## isolated Pt atom on unsupported graphene with a divacancy whose rim has 4 C sites occupied by N
HSE06+rVV10 on r2SCAN+rVV10 geometries results
remark: the same calculation in r2SCAN+rVV10 missed its lab check
binding energy (at its deepest site, against the free atom, positive if bound): 8.02 eV
energy relative to an adatom on the pristine sheet (at its deepest site): -6.42 eV

## one Pb atom on free-standing monolayer 1H-TaS2 with two S vacancies, one in each face and as close as they can be
r2SCAN+rVV10 on rev-vdW-DF2 geometries results
remark: this method missed its lab check; noisy, as this method makes the sheet falsely magnetic; a lower state that displaces an atom of the sheet isn't counted
binding energy (at its deepest site, against the free atom, positive if bound): 3.89 eV
energy relative to an adatom on the pristine sheet (at its deepest site): -0.48 eV

## Al (space group Fm-3m), H-O pair (interstitial H and interstitial O), 108-site supercell, 2.64 Å apart, sharing 1 host neighbour, H beside 4 Al, O beside 4 Al
DFT (r2SCAN) results
remark: not checked against measurements
binding energy (positive if they attract): 0.074 eV

## one Ca atom on free-standing monolayer 1H-WS2 with one W vacancy
RPBE on r2SCAN+rVV10 geometries results
remark: the same calculation in r2SCAN+rVV10 missed its lab check
binding energy (at its deepest site, against the free atom, positive if bound): 4.90 eV
energy relative to the free atom (at the transition state for passing through): -3.26 eV
energy relative to an adatom on the pristine sheet (at its deepest site): -4.64 eV
energy relative to an adatom on the pristine sheet (at the transition state for passing through): -3.01 eV

## Li single atom on suspended monolayer h-BN containing a four-atom vacancy cluster (N + 3 nearest neighbours)
r2SCAN+rVV10 results
remark: this method missed its lab check
binding energy (at its deepest site, against the free atom, positive if bound): 4.97 eV
energy relative to bulk Li (at its deepest site): -3.35 eV
energy relative to an adatom on the pristine sheet (at its deepest site): -4.83 eV

## copper (space group Fm-3m, cubic), substitutional W-F pair (both on Cu sites), 108-site supercell, 4.11 Å apart, on lattice sites 3.57 Å apart, sharing no host neighbours
RPBE on rescaled r2SCAN geometries results
remark: the same calculation in r2SCAN missed its lab check on indium's pairs in Cu and Ag
binding energy (positive if they attract): -0.006 eV

## one Ta atom on free-standing monolayer 1H-WS2 with two neighbouring empty S columns
HSE06+rVV10 on r2SCAN+rVV10 geometries results
remark: the same calculation in r2SCAN+rVV10 missed its lab check
binding energy (at its deepest site, against the free atom, positive if bound): 7.09 eV
energy relative to the free atom (at the transition state for passing through): -4.44 eV
energy relative to an adatom on the pristine sheet (at its deepest site): -4.93 eV
energy relative to an adatom on the pristine sheet (at the transition state for passing through): -2.28 eV

## one Au atom on free-standing monolayer 1H-WSe2 with two neighbouring empty Se columns
HSE06+rVV10 on r2SCAN+rVV10 geometries results
remark: the same calculation in r2SCAN+rVV10 missed its lab check
binding energy (at its deepest site, against the free atom, positive if bound): 3.41 eV
energy relative to the free atom (at the transition state for passing through): -2.41 eV
energy relative to an adatom on the pristine sheet (at its deepest site): -2.60 eV
energy relative to an adatom on the pristine sheet (at the transition state for passing through): -1.60 eV